Calculations on Ba2GeP2 in P21/c with DFT-PBEsol yield a cell volume per atom of 29 Å3/atom.

Calculations on Mn2Fe4CoNiPd4 in Pmm2 with HSE03 (remark: doubtful: it includes the strain energy of another functional's geometry) yield an enthalpy of mixing ΔH_mix from the Pmm2 end members Mn2Fe4CoNi5 and Mn2Fe4CoPd5 of -9.072 meV per atom.

With r2SCAN+SOC, we obtain for a neutral rhodium monovacancy (VRh) (site 3 of 3) in Sr2YRh4Sb3 in P-4m2 (30-atom cell) a density of states within about 0.4 eV of the Fermi energy of 0.617 states/eV per atom.

Calculations on Zr2TaNbNi4Ge8 in I4mm with PET-OMat-S (machine-learned potential) yield an incompressibility of 134 GPa.

With PBEsol+DMFT, we obtain for neutral antisite antimony on the cobalt sublattice (SbCo) in Co4SnSb12 in Im-3 (34-atom cell) a maximum dynamically screened moment of a d shell in the paramagnetic state of 0.091 μB and an instantaneous d-shell moment (maximum over sites) of 1.326 μB.

With PBEsol+DMFT, we obtain for a Sc2CoIn(110) slab in P4/mmm (8.9 Å film) a maximum dynamically screened moment of a d shell in the paramagnetic state of 0.473 μB, an instantaneous d-shell moment (maximum over sites) of 1.514 μB and a ratio of the quasiparticle effective mass to the band mass of 1.251.

With DFT-r2SCAN, we obtain for a CuGeAsSe(11-20) slab in R3m (3.9 Å film) an ionization energy of 5.3 eV.

Calculations on Cd2Hg2ZnS5 in I-4m2 with DFT (LDA) yield a calculated E_gap of 0.6 eV.

With DFT-HSE06, we obtain for a neutral oxygen monovacancy (VO) (4-fold site) in NaUO4 in R-3m (24-atom cell) a total spin magnetic moment of the cell of 2 μB and a largest on-site spin moment of 0.436 μB.

With r2SCAN+D3(BJ), we obtain for VPtSe3Te in Pm a total magnetic moment per atom of 0.2 Bohr magnetons per atom.

Calculations on indium on the niobium site (InNb) in M-YNbO4 (1 in 4) with AM05 yield a total spin magnetic moment of the cell of 2 μB and a largest on-site spin moment of 0.493 μB.

With SCAN+rVV10, we obtain for Ti3Co2Cu3 in P-62m (remark: doubtful: it includes the strain energy of another functional's geometry) a formation energy of -0.2 eV atom⁻¹.

Calculations on the (101) surface of CaPd2Au4 in I4/mmm (8.4 Å film) with DFT-r2SCAN yield a surface energy per unit area of 1.2 J m-2.

With DFT-HSE06, we obtain for Be3ZnTe2S2 in Cmm2 a cell volume per atom of 20 Å3/atom.

Calculations on gallium on the tin site (Ga(Sn)) (next to 3 S and 3 Se) in V2Sn2S5Se3 in Pm (1 in 4) with rVV10 (remark: doubtful: the cells may differ in a second way, such as a distortion that only some of them made, so their differences needn't come from the stated change) yield a density of states within about 0.4 eV of the Fermi energy of 0.522 states/eV per atom, a spin polarisation in the vicinity of the Fermi level of 43.28 %, a total spin magnetic moment of the cell of 2.808 μB and a largest on-site spin moment of 0.892 μB.

Calculations on the (100) surface of Mg3MnO4 in I4/mmm (4.3 Å film) with DFT-r2SCAN (remark: not the ground state) yield a total magnetic moment per atom of 0.6 Bohr magnetons per atom.

With MS1, we obtain for a neutral Te interstitial in Ba2ZrS2Te2 in I4/mmm (35-atom cell, from the pure elements) (remark: doubtful: it includes the strain energy of another functional's geometry) a formation enthalpy of 1.5 eV.

With DFT-PBEsol, we obtain for MoNi7 in Fm-3m a density of states within about 0.4 eV of the Fermi energy of 1.409 states/eV per atom, a spin polarisation in the vicinity of the Fermi level of -17.05 % and a largest on-site spin moment of 0.637 μB.

Calculations on NbMo2S2Se4 in Cm with MACE-MPA-0 (machine-learned potential) (remark: doubtful: it includes the strain energy of another functional's geometry) yield a formation energy of -0.8 eV atom⁻¹.

With r2SCAN+D3(BJ), we obtain for a sheet of Ga4SeS3 in C2/m (1 layer) a CBM depth below vacuum of 3.5 eV.

Calculations on silicon on the gallium site (SiGa) in Ba2Mg6Ga3 in P31m (1 in 9) with DFT-PBEsol yield a ΔE_sub of -0.2 eV.

With r2SCAN+rVV10, we obtain for Sn6Te4S5 in P1 a cell volume per atom of 27 Å3/atom.

Calculations on a CdZn2SeTe2(100) slab in I-4m2 (4.3 Å film) with TASK yield a CBM depth below vacuum of 2.5 eV.

With DFT-PBEsol, we obtain for Ti2NbMo5 in I4/mmm a formation energy of -0.1 eV atom⁻¹.